Crystal, Space group, Case, measured, Method, Result
Cs2Ag4CdFe6F26, Cm, -, -, DFT (r2SCAN), mass per unit volume 4.56 g/cm^3; formation energy ΔEcp relative to the most competing phases 16 meV per atom; cohesive energy (E_coh) 4.03 eV atom⁻¹
Cu3P (tricopper phosphide), Cmcm, -, Cu3P (Cu3As type): density 7.15 g/cm³ (298 K), r2SCAN+rVV10, mass per unit volume 7.43 g/cm^3; cohesive energy (E_coh) 4.00 eV atom⁻¹; electronic density of states at the Fermi level N(EF) 0.092 per eV per atom
PdScAlTe5, P3m1, -, -, r2SCAN+rVV10, mass per unit volume 5.93 g/cm^3; formation energy ΔEcp relative to the most competing phases 25 meV per atom; cohesive energy (E_coh) 3.84 eV atom⁻¹; electronic density of states at the Fermi level N(EF) 0.28 per eV per atom
B5AsN4, P21/c, -, -, r2SCAN+rVV10, mass per unit volume 2.72 g/cm^3; formation energy ΔEcp relative to the most competing phases 94 meV per atom; cohesive energy (E_coh) 6.43 eV atom⁻¹
CaCd7Al8As8S8, R3m, -, -, r2SCAN+rVV10, mass per unit volume 4.32 g/cm^3; cohesive energy (E_coh) 3.62 eV atom⁻¹
Ti2Mo3Al5, Pmmm, -, -, DFT (r2SCAN), mass per unit volume 5.62 g/cm^3; formation energy ΔEcp relative to the most competing phases 67 meV per atom; cohesive energy (E_coh) 4.74 eV atom⁻¹; electronic density of states at the Fermi level N(EF) 0.48 per eV per atom
NaReSiO6, P2/c, -, -, r2SCAN+rVV10, mass per unit volume 4.65 g/cm^3; formation energy ΔEcp relative to the most competing phases 45 meV per atom; cohesive energy (E_coh) 5.75 eV atom⁻¹
ZrGe3, Pm-3m, -, -, DFT (r2SCAN), mass per unit volume 7.08 g/cm^3; formation energy ΔEcp relative to the most competing phases 391 meV per atom; cohesive energy (E_coh) 4.41 eV atom⁻¹; electronic density of states at the Fermi level N(EF) 0.55 per eV per atom
Bi2CrSbS6, R-3m, -, -, r2SCAN+rVV10, mass per unit volume 5.84 g/cm^3; formation energy ΔEcp relative to the most competing phases 239 meV per atom; cohesive energy (E_coh) 3.35 eV atom⁻¹; electronic density of states at the Fermi level N(EF) 0.35 per eV per atom
BiNi2TiO6, P21, -, -, r2SCAN+U+rVV10, mass per unit volume 6.63 g/cm^3; formation energy ΔEcp relative to the most competing phases 91 meV per atom
SrMg5In, P4/nmm, no spin, -, DFT (r2SCAN), mass per unit volume 2.93 g/cm^3; cohesive energy (E_coh) 1.99 eV atom⁻¹; electronic density of states at the Fermi level N(EF) 0.387 per eV per atom
YBiCoS5, Pmn21, -, -, r2SCAN+rVV10, mass per unit volume 5.52 g/cm^3; formation energy ΔEcp relative to the most competing phases 149 meV per atom; cohesive energy (E_coh) 4.35 eV atom⁻¹